SnGe2O6 (C2, no. 5) | PBE | average electron effective mass: 0.49 m_e
CdHgZr2S6 (cadmium mercury zirconium sulfide) (R32, no. 155) | PBEsol | average electron effective mass: 0.39 m_e
alpha-magnesium dichloride (R-3m, no. 166), nanosheet, thickness of 3 layers | r2SCAN+D3(BJ) | average electron effective mass: 0.37 m_e
NaLiAl2O4 (C2/m) | PBEsol | average electron effective mass: 0.44 m_e
SnPtS2Se2 (P2/m, no. 10), nanosheet, thickness of 3 layers | r2SCAN+D3(BJ) | average electron effective mass: 0.57 m_e
2H β-gallium(II) selenide, nanosheet, thickness of 3 layers | GLLB-SC | average electron effective mass: 0.15 m_e
Sb2S3 (antimony(III) sulfide) (R-3m, no. 166), nanosheet, thickness of 2 layers | LDA (VWN) | average electron effective mass: 0.14 m_e
CdI2-type platinum(IV) oxide, nanosheet, thickness of 4 layers | vdW-DF-C09 | average electron effective mass: 0.85 m_e
InScAlGaO6 (R3, no. 146) | PBE | average electron effective mass: 0.33 m_e
Sn3ZnO4 (tin zinc oxide) (Pmm2, no. 25) | PBE+D3(BJ) | average electron effective mass: 0.49 m_e
YF3 (yttrium trifluoride) (Pm-3m, no. 221) | r2SCAN | average electron effective mass: 0.66 m_e
HfSSe (P21/m, no. 11), nanosheet, thickness of 2 layers | PBE+D3(BJ) | average electron effective mass: 0.38 m_e
ordered W0.25Mo0.75S2 (Cm, no. 8) | PBE (remark: doubtful) | average electron effective mass: 0.60 m_e
ordered In0.75Al0.25P (Amm2, no. 38) | SCAN | average electron effective mass: 0.12 m_e
Mg2GeSiN4 (Pc, no. 7) | LDA | average electron effective mass: 0.31 m_e
Al2TaNbO8 (aluminum tantalum niobium oxide) (Cm, no. 8) | LDA | average electron effective mass: 2.67 m_e
Sn5ZnO6 (tin zinc oxide) (Pm, no. 6), nanosheet, thickness of 2 layers | PBE+D3(BJ) | average electron effective mass: 0.69 m_e
HfZrP2Cl2 (Pm, no. 6) | PBE (remark: doubtful) | average electron effective mass: 1.03 m_e
ordered In0.8Ga0.2P (R3m, no. 160) | PBE | average electron effective mass: 0.05 m_e
YLuAl2O6 (R32) | PBEsol | average electron effective mass: 1.45 m_e
Sc3AlInN5 (Imm2) | PBEsol | average electron effective mass: 0.31 m_e
Hg3AsSe3SI (P63mc, no. 186) | PBEsol+D3(BJ) | average electron effective mass: 0.21 m_e
Pb2GeSi9C12 (P3m1, no. 156) | LDA | average electron effective mass: 0.54 m_e
GeSb2SeTe3 (R3m, no. 160) | r2SCAN+rVV10 | average electron effective mass: 0.13 m_e
Sc2AlN3 (scandium aluminum nitride) (C2/m, no. 12) | PBEsol | average electron effective mass: 0.27 m_e
In3GaAl4O12 (indium gallium aluminum oxide) (R3, no. 146) | PBEsol | average electron effective mass: 0.30 m_e
WMo2S2Se4 (Cm, no. 8) | optB88-vdW (remark: doubtful) | average electron effective mass: 0.58 m_e
BiSbTe3 (P2/m, no. 10), nanosheet, thickness of 2 layers | PBE+D3(BJ) | average electron effective mass: 0.09 m_e
alpha-germanium monoselenide, nanosheet, thickness of 3 layers | PBE (remark: doubtful) | average electron effective mass: 2.17 m_e
As2Se3 (arsenic(III) selenide) (C2/m, no. 12), nanosheet, thickness 1 layer | GLLB-SC | average electron effective mass: 0.13 m_e
YLuCl6 (yttrium lutetium chloride) (C2, no. 5) | LDA (remark: doubtful) | average electron effective mass: 1.16 m_e
SnGeSi6C8 (Cm) | PBE+rVV10L (remark: doubtful) | average electron effective mass: 0.31 m_e